Computed values

With HSE06, we obtain for a Sn substitutional on Sc (site 2 of 2) in cubic Sc2O3 (No. 206) (on 1 of 16 sublattice sites) a lattice constant a of 9.870 Å, a mean distance from the doped site to its 6 nearest neighbours of 2.213 Å and a change in volume per atom of 1.381 %.
With r2SCAN, we obtain for Ga substituting for Zn in Sc2RuZn4 (P4/nmm) (1 in 16) a lattice constant a of 6.725 Å, a lattice constant c of 4.970 Å, a mean distance from the doped site to its 11 nearest neighbours of 2.801 Å and a change in volume per atom of 0.397 %.
With r2SCAN, we obtain for hexagonal V5BGe3 (No. 193) a lattice constant a of 7.302 Å and a lattice constant c of 4.905 Å.
With HSE06, we obtain for a Te substitutional on S (site 1 of 4) in monoclinic Li2CoGeS4 (No. 7) (on 1 of 16 sublattice sites) a lattice constant a of 6.321 Å, a lattice constant b of 6.567 Å, a lattice constant c of 10.11 Å, a mean distance from the doped site to its 4 nearest neighbours of 2.608 Å and a change in volume per atom of 2.528 %.
Calculations on Ta3In2Se6 (R32) with PBEsol yield a lattice constant a of 5.957 Å, a lattice constant c of 24.60 Å, a density of 8.212 g/cm³, a mean distance to the nearest neighbour of 2.685 Å and a shortest distance between two atoms of 2.582 Å.
With r2SCAN, we obtain for a Si substitutional on Al (next to 8 Al and 2 Ga) in orthorhombic ordered Al0.5Ga0.5 (No. 38) (on 1 of 15 sublattice sites) a lattice constant a of 8.949 Å, a lattice constant b of 2.757 Å, a lattice constant c of 8.497 Å, a mean distance from the doped site to its 10 nearest neighbours of 2.766 Å and a change in volume per atom of -0.510 %.
With r2SCAN, we obtain for monoclinic Ba3Zn4Ge2 (No. 12) a lattice constant a of 12.48 Å, a lattice constant b of 4.413 Å, a lattice constant c of 9.169 Å, a density of 5.423 g/cm³, a mean distance to the nearest neighbour of 2.860 Å and a β of the conventional cell of 96.84 °.
With r2SCAN, we obtain for TiTaWRu (P4mm) a lattice constant a of 3.148 Å, a lattice constant c of 6.348 Å, a density of 13.56 g/cm³, a mean distance to the nearest neighbour of 2.723 Å and a shortest distance between two atoms of 2.719 Å.